Computed values

## tetragonal Tl6Sb5Bi [P-4m2, No. 115], on the lattice of In6Sb5Bi
PBEsol results
remark: doubtful
density of states within about 0.4 eV of the Fermi energy: 0.186 states/eV per atom

## Sb4TeSe [P-3m1], +1.5% uniaxial strain along [0001]
PBEsol results
remark: doubtful
density of states within about 0.4 eV of the Fermi energy: 0.436 states/eV per atom

## hexagonal Hf-Ga-Sn compound Hf5GaSn3 [P6_3/mcm, No. 193]
rev-vdW-DF2 results
density of states within about 0.4 eV of the Fermi energy: 0.545 states/eV per atom

## PtSb2 [P-3m1]
PBEsol results
density of states within about 0.4 eV of the Fermi energy: 0.484 states/eV per atom

## trigonal Ga2B4N5As [P3m1, No. 156], at 1.5 GPa
PBE+D3(BJ) results
density of states within about 0.4 eV of the Fermi energy: 0.190 states/eV per atom

## trigonal AgSbOTe [P3m1, No. 156]
PBE+D3(BJ) results
density of states within about 0.4 eV of the Fermi energy: 0.410 states/eV per atom

## Td-WTe2, -1% uniaxial strain along [010]
r²SCAN+D3(BJ) results
density of states within about 0.4 eV of the Fermi energy: 0.208 states/eV per atom
ΔE vs. the undeformed cell: 1.207 meV/atom
applied uniaxial stress (σ > 0 for tension): -1.598 GPa

## Sn [Pm-3m]
PBEsol results
density of states within about 0.4 eV of the Fermi energy: 0.582 states/eV per atom

## orthorhombic Ir-Cu-Al compound Ir3Cu4Al5 [Cmm2, No. 35]
PBE results
density of states within about 0.4 eV of the Fermi energy: 0.388 states/eV per atom

## cubic Mo4AlSe8 (molybdenum aluminum selenide) [F-43m, No. 216]
LDA results
density of states within about 0.4 eV of the Fermi energy: 0.390 states/eV per atom
highest spin magnetic moment among all atomic sites: 0.003 Bohr magnetons

## rock-salt HgS, started as rocksalt
r2SCAN results
density of states within about 0.4 eV of the Fermi energy: 0.321 states/eV per atom

## trigonal WSiC2 [P3m1, No. 156], P3m1 order with 25% unlike pairs
r2SCAN results
density of states within about 0.4 eV of the Fermi energy: 0.341 states/eV per atom
configurational energy (P63mc ordering taken as zero): -104.8 meV/atom

## pyrite PdSe2
rev-vdW-DF2 results
density of states within about 0.4 eV of the Fermi energy: 0.565 states/eV per atom

## NbSeTe [P3m1]
PBE+D3(BJ) results
remark: doubtful
density of states within about 0.4 eV of the Fermi energy: 0.801 states/eV per atom

## orthorhombic PdNi3GeSi [Pmma, No. 51]
PBE results
density of states within about 0.4 eV of the Fermi energy: 0.579 states/eV per atom

## Pb3C2Ge [Cmc21], at 2 GPa
TPSS results
density of states within about 0.4 eV of the Fermi energy: 0.346 states/eV per atom

## hexagonal NbW3S8 (niobium tungsten sulfide) [P-6m2, No. 187]
PBEsol results
density of states within about 0.4 eV of the Fermi energy: 0.186 states/eV per atom

## tetragonal Ti-Ta-Co compound TiTa2Co9 [P4/mmm, No. 123], at 7.5 GPa
LAK results
density of states within about 0.4 eV of the Fermi energy: 0.720 states/eV per atom

## orthorhombic HfZr3Se8 (hafnium zirconium selenide) [Pmmm, No. 47]
PBE results
remark: doubtful
density of states within about 0.4 eV of the Fermi energy: 0.391 states/eV per atom

## trigonal Cr2MnSb3 (chromium manganese antimonide) [P-3m1, No. 164], -0.5% biaxial strain in the (0001) plane
r2SCAN results
density of states within about 0.4 eV of the Fermi energy: 0.437 states/eV per atom
spin polarization near EF: 24.58 %
highest spin magnetic moment among all atomic sites: 3.467 Bohr magnetons

## orthorhombic Fe-Sn compound FeSn2 [Fmmm, No. 69], -1% uniaxial strain along [001]
PBEsol results
density of states within about 0.4 eV of the Fermi energy: 0.548 states/eV per atom
highest spin magnetic moment among all atomic sites: 1.632 Bohr magnetons
ΔE vs. the undeformed cell: 1.127 meV/atom
applied uniaxial stress (σ > 0 for tension): -1.969 GPa
experiment: unstrained FeSn2 (C16 (CuAl2 type), I4/mcm): ordered moment 1.64 μB (for Fe, 5 K)

## Au3PdCu4Sn4 [Amm2]
revPBE results
density of states within about 0.4 eV of the Fermi energy: 0.300 states/eV per atom

## orthorhombic MoReS3Se [Pmm2, No. 25]
SCAN results
density of states within about 0.4 eV of the Fermi energy: 0.418 states/eV per atom

## In5AlSb6 [Immm]
TPSS results
density of states within about 0.4 eV of the Fermi energy: 0.475 states/eV per atom

## orthorhombic Ge2BiGa3Se8 [C222, No. 21]
PBE results
density of states within about 0.4 eV of the Fermi energy: 0.301 states/eV per atom

## monoclinic Zr2TiN3 (zirconium titanium nitride) [C2/m, No. 12]
PBEsol results
density of states within about 0.4 eV of the Fermi energy: 0.357 states/eV per atom

## rhombohedral CoIrNi2Si8 (cobalt iridium nickel silicide) [R-3m, No. 166], +2% uniaxial strain along [0001]
PBEsol results
density of states within about 0.4 eV of the Fermi energy: 0.213 states/eV per atom
ΔE vs. the undeformed cell: 3.744 meV/atom
applied uniaxial stress (σ > 0 for tension): 4.215 GPa

## cubic Yb3YNi4Sb4 (ytterbium yttrium nickel antimonide) [P-43m, No. 215], at 12 GPa
PBEsol results
density of states within about 0.4 eV of the Fermi energy: 3.219 states/eV per atom
spin polarization near EF: -31.68 %
highest spin magnetic moment among all atomic sites: 0.315 Bohr magnetons

## hexagonal Nb3AlC2 (niobium aluminum carbide) [P6_3/mmc, No. 194]
r²SCAN+SOC results
density of states within about 0.4 eV of the Fermi energy: 0.266 states/eV per atom

## lautite (CuAsS) [Pnma, No. 62], +1.5% biaxial strain in the (001) plane
vdW-DF-cx results
density of states within about 0.4 eV of the Fermi energy: 0.091 states/eV per atom

## monoclinic Fe-Co-Sn compound FeCoSn2 [P2/m, No. 10]
LDA results
density of states within about 0.4 eV of the Fermi energy: 0.967 states/eV per atom
spin polarization near EF: -42.70 %
highest spin magnetic moment among all atomic sites: 1.376 Bohr magnetons

## cubic LiW2O4 (lithium tungsten oxide) [Fd-3m, No. 227], at 3 GPa
PBEsol results
density of states within about 0.4 eV of the Fermi energy: 0.384 states/eV per atom